wurtzite AlN in P6₃mc, C_N-Ti_Al associate, charge +1, spin 1/2, about C3v symmetry, nucleus: Al with 3 N at 1.87 to 1.89 Å and 1 C at 1.98 Å, 1.98 Å from the atom with the most spin, mean of 3 alike by r2SCAN on HSE06 geometries => aluminum-27 nuclear quadrupole coupling eQV_zz/h 3.44 MHz, net spin within the atom's Voronoi cell 0.004 electrons
alpha-Al₂O₃ in R3̄c, Sc_Al center, charge -1, spin 1/2, about C1 symmetry, nucleus: Al with 6 O at 1.84 to 2.00 Å, 2.84 Å from the atom with the most spin, mean of 2 alike by HSE06 => aluminum-27 nuclear quadrupole coupling eQV_zz/h 2.38 MHz, asymmetry parameter of the electric-field-gradient (EFG) tensor 0.63, net spin within the atom's Voronoi cell 0.003 electrons, s-projected spin magnetization within the atom's PAW sphere 0.001 electrons, integrated d spin density inside the atomic PAW sphere 0.001 electrons